Calculated properties

compound  system  method  remark  ¹⁷O QCC (C_Q) [MHz]
amorphous InGaZnO4  O atom (bonded to 2 In, 1 Ga and 1 Zn; 2.91 Å from the defect) at interstitial H (charge -1; as H on metal; nearest metals Ga at 1.6 Å, Ga at 2.1 Å, Zn at 3.3 Å, In at 3.3 Å and Ga at 3.3 Å)  LAK on r2SCAN geometries  such values missed their lab check; a learned potential made the glass; usually not the lowest form at this charge  1.34